DFT results

S trapped at a vacancy of Si in TaSi2 [P6222] (S next to 5 Ta and 7 Si) was studied in RPBE on rescaled r2SCAN geometries (remark: not checked against measurements), where its binding energy of interstitial S to the vacancy (positive if they attract, without zero-point energy) equals 5.80 eV and its binding energy of interstitial S to the vacancy (positive if they attract, with zero-point energy from r2SCAN) equals 5.81 eV.
Within PBEsol on rescaled r2SCAN geometries, the bound S–vacancy pair, with the vacancy on the Si site, in tetragonal Si2 W1 [#139] (S coordinated by 5 W and 9 Si) (remark: not checked against measurements) is found to have a binding energy of interstitial S to the vacancy (positive if they attract, without zero-point energy) of 6.94 eV and a binding energy of interstitial S to the vacancy (positive if they attract, with zero-point energy from r2SCAN) of 6.98 eV.